DFT results

We ran GGA-PBE on the neutral nitrogen self-interstitial in LiSrN (space group P4₂/mmc, tetragonal) (24-site supercell) and found that its largest host-atom relaxation distance is 0.630 Å. When a neutral missing gold atom in Na₂AuAs (space group Cmcm, orthorhombic) (32-site supercell) is calculated with GGA-PBE, the largest host-atom relaxation distance is 0.110 Å. When the neutral barium self-interstitial in Ba₂ZrTiO₆ (space group Fm-3m, cubic) (30-site supercell) is calculated with GGA-PBEsol, the largest host-atom relaxation distance is 0.614 Å. When a neutral nitrogen interstitial defect in silver (Ag) (27-site supercell) is calculated with GGA-PBEsol, the largest host-atom relaxation distance is 0.126 Å. We ran GGA-PBE on the neutral rubidium self-interstitial in rubidium niobate (RbNbO₃) (space group P4mm, tetragonal) (30-site supercell) and found that its largest host-atom relaxation distance is 1.526 Å. When a neutral hydrogen interstitial defect in manganese diboride (MnB₂) (space group P6/mmm, hexagonal) (24-site supercell) is calculated with GGA-PBEsol, the largest host-atom relaxation distance is 0.076 Å. When the neutral barium self-interstitial in Ba₃SrSi₈ (space group R32, rhombohedral) (24-site supercell) is calculated with GGA-PBEsol, the largest host-atom relaxation distance is 1.455 Å. We ran GGA-PBEsol on a neutral nitrogen interstitial defect in titanium monosilicide (TiSi) (space group Cmmm, orthorhombic) (32-site supercell) and found that its largest host-atom relaxation distance is 0.396 Å.